Simulation summary

(10-11) Hf2Zr3N4 surface (space group P-3m1), 10.9 Å film
functional: r2SCAN+SOC
calculated band gap: 0.00 eV

(100) MgZr2Sn surface (space group I4/mmm), 6.5 Å film
functional: WC
calculated band gap: 0.00 eV

YRuSn3 (space group I4mm), (100) surface, 7.0 Å film
functional: DFT-r2SCAN
calculated band gap: 0.00 eV

(110) MgPd2Cu surface (space group Fm-3m), 6.4 Å film
functional: DFT-HSE06
calculated band gap: 0.00 eV

Rb2O4ICl (space group C2/m)
functional: DFT-HSE06
calculated band gap: 3.06 eV

RuPdGeSi (space group Pmn21), (100) surface, 9.4 Å film
functional: DFT-HSE06
calculated band gap: 0.00 eV

(101) Cr2CoB2 surface (space group P4/mbm), 9.1 Å film
functional: HISS
calculated band gap: 0.00 eV

RbAgO2 (space group Cmcm)
functional: HISS
calculated band gap: 3.60 eV